DFT-LDA predicts that ordered LiSe0.25S0.75 (space group P3m1) has a formation energy of -1.0 eV/atom. GGA-PBEsol predicts that Ga2AlAs3 (space group P3m1) has a formation energy of -0.3 eV/atom. MACE-MPA-0+D3(BJ) (machine-learned potential) predicts that Sn4SiGe3O16 (space group Pmm2) has a formation energy of -2.0 eV/atom. SCAN predicts that Co3NiSi2 (space group Pm) (remark: doubtful: it includes the strain energy of another functional's geometry) has a formation energy of -0.5 eV/atom.